DFT results

formula	system	method	Cu-H distance (new bond in the first product) [Å]	Cu-H Mayer bond order (new bond in the first product)	Hirshfeld charge on the Cu in the first product [e]	Al-O distance (new bond in the second product) [Å]	Al-O Mayer bond order (new bond in the second product)	Hirshfeld charge on the Al in the second product [e]
gas-phase ligand exchange Cu(hfac)(cod) + AlH3 → CuH(cod) + AlH2(hfac)	cod: 1,5-cyclooctadiene, hfac: hexafluoroacetylacetonate	ωB97X-D3(BJ)	1.54	1.00	0.15	1.87	1.28	0.45